DFT results

According to r2SCAN, CaAgF5 (P-1) has a first-step weight loss due to F2 release of 7.8 %.